First-principles data

AcMgO6Re (space group P312) | SevenNet-0 (machine-learned potential) | C44 36.67 GPa | VRH Poisson's ratio 0.350 | polycrystalline longitudinal sound velocity 4.608 km/s | isotropic aggregate V_S 2.214 km/s | θ_D from elastic constants 303.3 K
As2LaPd2Sr (space group Imm2) | HSE06 | cell volume per atom 22.9 A^3/atom
Co2Fe2Mn (space group P3m1), substitutional Cr impurity at the Mn site (next to 6 Co and 6 Mn), 16.7% Cr | PBEsol (remark: doubtful) | density of states within about 0.4 eV of the Fermi energy 1.381 states/eV per atom | electron spin polarization in an energy window around E_F 2.77 % | total spin moment per cell 8.765 μ_B | largest atomic spin magnetic moment 1.341 μ_B
CaInPd (space group P31m) | OFR2 | density of states within about 0.4 eV of the Fermi energy 0.493 states/eV per atom
(010)-oriented Ga5Rh6Sc surface (space group Cmmm), 19.2 Å film | MS0 | calculated energy band gap 0.00 eV
YAuSi (space group P63/mmc), neutral Au-on-Si antisite, 24-atom cell | r2SCAN | mean outward displacement of first-shell atoms from the defect site 0.205 Å | maximum host-atom displacement Δr_max 0.205 Å
monoclinic F2Sn, substitutional Ge impurity at the Sn site (3-fold site), 12.5% Ge | RS-DDH | calculated widest band gap in the vicinity of the Fermi level 5.307 eV | calculated highest occupied to lowest unoccupied eigenvalue gap 5.307 eV
Mn2FeAl3 (space group P4/mmm), (110) surface, 4.0 Å film | PBEsol+SOC | E_vac − E_F 4.56 eV
(10-10)-oriented Pt3Sn surface (space group P6_3/mmc), 9.8 Å film | HSE06 (remark: doubtful: it includes the strain energy of another functional's geometry) | surface energy 1.29 J/m^2
ordered InSe0.5S0.5 (space group P6_3mc), substitutional Al impurity at the In site (site 1 of 4), 1 in 24 | HSE06+D3(BJ) | calculated widest band gap in the vicinity of the Fermi level 1.484 eV | calculated highest occupied to lowest unoccupied eigenvalue gap 1.484 eV
(11-20)-oriented Al2CoTi surface (space group R-3m), 8.3 Å film | r2SCAN | E_vac − E_F 3.74 eV
BaGe2Rh2 (space group I4/mmm), substitutional As impurity at the Ge site, 10% As | rev-vdW-DF2 | density of states within about 0.4 eV of the Fermi energy 0.403 states/eV per atom
(100)-oriented F6HgNaRb2 surface (space group I4/m), 12.3 Å film | r2SCAN | calculated energy band gap 0.00 eV
(010)-oriented CsRbSbTl surface (space group Imm2), 12.4 Å film | HSEsol | calculated min. direct gap 0.570 eV
CoF6In (space group R-3) | r2SCAN+rVV10 (remark: doubtful: the cell's symmetry or starting geometry may have kept it from a lower structure) | electron spin polarization in an energy window around E_F -99.97 %
BaMgAgGa (space group R3m), neutral Mg-on-Ba antisite, 32-atom cell | PBEsol | mean outward displacement of first-shell atoms from the defect site -0.104 Å | maximum host-atom displacement Δr_max 0.584 Å
Al3LaPd2 (space group P6/mmm), substitutional In impurity at the Pd site, 1 in 12 | PBEsol | density of states within about 0.4 eV of the Fermi energy 0.440 states/eV per atom
Se4SnZn2 (space group I-42m), neutral Sn-site vacancy, 35-atom cell, from the pure elements | PBEsol | defect formation enthalpy ΔH_f 2.43 eV
Ti2ZnN (space group P63/mmc), B substituting for N, 1 in 8 | SG4 | density of states within about 0.4 eV of the Fermi energy 0.591 states/eV per atom
(001)-oriented CsGaHg2Se4 surface (space group I222), 9.1 Å film | HISS | EA 3.37 eV
cinnabar (HgS) (space group P3_221), substitutional Ge impurity at the S site, 1 in 12 | rVV10 | substitutional energy 1.74 eV
Fe4Pt5 (space group I4/mmm) | MACE-MPA-0 (machine-learned potential) | incompressibility 209 GPa
FeNi2 (space group Cmcm), (001) surface, 5.2 Å film | HSE06 (remark: doubtful: the cells may be in different spin or electronic states, so their differences needn't come from the stated change) | density of states within about 0.2 eV of the Fermi energy 0.212 states/eV per atom | electron spin polarization in an energy window around E_F 41.17 % | largest atomic spin magnetic moment 3.363 μ_B
YRuZn2 (space group I4/mmm) | r2SCAN+rVV10 | density of states within about 0.4 eV of the Fermi energy 0.347 states/eV per atom